We ran DFT-r2SCAN on PtMgSr2 (Cmcm, orthorhombic) and found that its R(450 nm) is 46 %, its R(550 nm) is 51 %, its R(633 nm) is 61 % and its R(650 nm) is 61 %.
When Sc2NTe (R-3m, rhombohedral) is calculated with DFT-r2SCAN, the ⟨ε2^inter⟩ (800–2500 nm) is 8.4.
We ran r2SCAN+rVV10 on Cs2TeS4 (C2/m, monoclinic) and found that its effective mass of electrons at an angle of 8° to the crystallographic c axis is 0.42 m_0, its electron effective mass m* along a direction tilted 8° from the reciprocal axis a* is 0.84 m_0 and its electron m* (∥ b) is 1.3 m_0.
We ran DFT-r2SCAN on La12GeSi6 (Im-3) and found that its density of states at the Fermi energy is 0.65 per eV per atom.
When matlockite-type praseodymium oxide chloride is calculated with DFT-r2SCAN, the B/G is 2.12, the speed of sound (longitudinal) is 4.91 km/s, the transverse elastic wave velocity vt is 2.64 km/s, the average speed of sound is 2.95 km/s, the Debye characteristic temperature is 328 K and the lower limit of lattice thermal conductivity is 0.79 W/mK.
When ordered ScHf0.5Zr0.5P2 (P2/m, monoclinic) is calculated with DFT-r2SCAN, the calculated energy gap is 0.00 eV.
We ran r2SCAN + SOC on K2U3O14Te2 (P-1, triclinic) and found that its spin splitting ΔEVB is 0.00 meV, its VB spin-splitting coefficient α is 0.00 eV Å, its spin-orbit-induced spin splitting in the conduction band is 0.00 meV and its CB spin-splitting coefficient α is 0.00 eV Å.
When K2Mn2C12O12·2H2O (P21/c, monoclinic) is calculated with r2SCAN+rVV10, the first-neighbor distance r(H–O) is 0.97 angstrom, the first-neighbor distance r(C–O) is 1.24 angstrom, the first-neighbor distance r(C–C) is 1.39 angstrom, the first-neighbor distance r(Mn–O) is 2.06 angstrom and the first-neighbor distance r(K–O) is 2.68 angstrom.
When AlNi4Hf (F-43m, cubic) is calculated with DFT-r2SCAN, the density of states at the Fermi energy is 0.61 per eV per atom.
We ran DFT-r2SCAN on magnesium hexafluorostannate (MgSnF6) (R-3, rhombohedral) and found that its in-plane (ab) hole effective mass is 12 m_0 and its mh* (∥ c) is 8.8 m_0.
We ran r2SCAN+rVV10 on Nb6Ba11S28 (P1, triclinic) and found that its electron effective mass m* is 0.90 m_0.
When Pu3PaK3Se8 (R-3m, rhombohedral) is calculated with r2SCAN+rVV10 shifted to the HSE06 gap, the zero-frequency electronic refractive index is 2.29, the high-frequency relative permittivity is 5.23, the refractive index n (λ = 589 nm) is 2.56, the long-wavelength birefringence is 0.327, the birefringence value (Δn) at λ = 589 nm is 0.604 and the absorption threshold for vertical transitions at α = 1 μm⁻¹ is 1.87 eV.
We ran DFT-r2SCAN on RuZn5 (Immm) and found that its density of states at the Fermi energy is 0.31 per eV per atom.
We ran DFT-r2SCAN on Ni3BAs (C2/m, monoclinic) and found that its 3d-projected electron count per Ni site in the occupied bands is 8.8, its EF-referenced center of mass of the occupied Ni 3d partial DOS is -2.39 eV, its 2p-projected electron count per B site in the occupied bands is 2.8, its EF-referenced center of mass of the occupied B 2p partial DOS is -5.74 eV, its 4s-projected electron count per As site in the occupied bands is 1.7 and its EF-referenced center of mass of the occupied As 4s partial DOS is -12.19 eV.
We ran DFT-r2SCAN on BiO2 (I41/amd) and found that its plasma energy is 3.09 eV, its rms electron group velocity at EF is 5.36 ×10⁵ m/s, its figure of merit ρ0λ is 29.2 ×10⁻¹⁶ Ω m², its smallest intraband plasma frequency is 2.18 eV, its largest principal plasma frequency is 3.45 eV and its ρλ product along the best axis is 26.5 ×10⁻¹⁶ Ω m².
We ran r2SCAN+U on Co3NiCs2F12 (C2/m, monoclinic) and found that its effective valence band density of states (300 K) is 1.4e+21 cm⁻³, its separation of the two highest valence bands in the VBM spin channel is 0.02 eV and its energy distance to the opposite-spin VBM is 0.36 eV.
When Rh4NiLa2Sb3 (P-4m2, tetragonal) is calculated with DFT-r2SCAN (remark: metallic, and in good metals electrons carry most of the heat), the B/G is 3.51, the speed of sound (longitudinal) is 4.41 km/s, the transverse elastic wave velocity vt is 2.01 km/s, the average speed of sound is 2.26 km/s, the Debye characteristic temperature is 246 K and the lower limit of lattice thermal conductivity is 0.62 W/mK.
We ran r2SCAN+rVV10 on Bi2BaS4 (Cc, monoclinic) and found that its volume is 26.9 Å^3/atom.
When GaInPtCa (C2/m, monoclinic) is calculated with DFT-r2SCAN, the incompressibility is 72 GPa.
We ran DFT-r2SCAN on U2CeNa3N6 (C2/m, monoclinic) and found that its separation of the two highest valence bands in the VBM spin channel is 0.01 eV.
When Eu-151 Mossbauer data on Eu4OBr6 (P63mc, hexagonal) is calculated with r2SCAN+rVV10, the average isomer shift relative to EuF3 is -13.7 mm/s.
When Rb2MgPu2S6 (C2/m) is calculated with r2SCAN+rVV10 shifted to the HSE06 gap, the calculated absorption onset relative to the band gap is 0.19 eV, the absorption threshold for vertical transitions at α = 10 μm⁻¹ is 2.07 eV and the limiting efficiency of a 0.5-micrometre-thick solar cell based on the direct absorption spectrum is 21.4 %.
We ran r2SCAN+rVV10 on VPbCsSe4 (P21/m, monoclinic) and found that its EFG Vzz (V) is -1.29 ×10²¹ V/m², its quadrupole asymmetry parameter for vanadium is 0.46, its magnitude of the V quadrupole coupling constant is 1.62 MHz and its highest-frequency V NQR line is 0.339 MHz.
When Li3SbS4 (I-42m) is calculated with DFT-r2SCAN, the B/G is 2.21, the speed of sound (longitudinal) is 4.42 km/s, the transverse elastic wave velocity vt is 2.35 km/s, the average speed of sound is 2.63 km/s, the Debye characteristic temperature is 280 K and the lower limit of lattice thermal conductivity is 0.65 W/mK.